DFT results

Task: estimate the WC result for TaFe₄Pd (space group F4̄3m).
Answer: total magnetic moment per atom 1.18 μB per atom

Task: estimate the WC result for La₂Mn₂O₃S₂ (space group I4/mmm) (cell parameters taken from La₂Fe₂O₃S₂).
Answer: total magnetic moment per atom 1.02 μB per atom

Q: What does GGA-PBEsol give for LaCoNiAs₂ (space group I4̄m2) (uniaxially strained by -2% along [001])?
A: The total magnetic moment per atom is 0.11 μB per atom.

Q: What does r2SCAN+D3(BJ) give for ReVS3Te (space group P3m1)?
A: The total magnetic moment per atom is 0.19 μB per atom.

Q: What does LDA give for Mn₃MoRu₂ (space group P4/mmm) (remark: doubtful)?
A: The total magnetic moment per atom is 1.19 μB per atom.

Task: estimate the LDA result for VRh₂Ga (space group Fm3̄m).
Answer: total magnetic moment per atom 0.34 μB per atom

Task: estimate the r²SCAN result for Sc6Co2NiPt3 (space group I4mm).
Answer: total magnetic moment per atom 0.15 μB per atom

Q: What does r2SCAN+rVV10 give for PtMnS₄ (space group P2/m) (remark: not the ground state)?
A: The total magnetic moment per atom is 0.50 μB per atom.

Q: What does HSE12 give for MnGa2Sn6 (space group P-62m) (remark: not the ground state)?
A: The total magnetic moment per atom is 0.45 μB per atom.

Task: estimate the AM05 result for TiNiIrSn (space group I4̄m2).
Answer: total magnetic moment per atom 0.21 μB per atom

Task: estimate the r²SCAN result for Ti₂Fe₃S₄ (space group Cm) (remark: doubtful).
Answer: total magnetic moment per atom 0.88 μB per atom

Q: What does r²SCAN give for RhNi3 (space group I4/mmm) (on the lattice of CoNi3)?
A: The total magnetic moment per atom is 0.76 μB per atom.